Simulation summary

formula & space group & system & functional & E_surf [J/m2] \\
\hline
cubic Co3Fe(111) surface & No. 225 & outermost layer half a plane of Fe, subsurface Co & r²SCAN & 2.74 \\
Hg2BeTe3 & Cmc21 & (110) surface, ending in Te over HgBeTe & r²SCAN+rVV10 & 0.32 \\
NaGdO2 & I41/amd & (101) surface, ending in Na over O & r²SCAN & 0.81 \\
cubic Al2Ta3C(110) surface & No. 213 & outermost layer 2 Ta, subsurface 2 Al & r²SCAN & 2.51 \\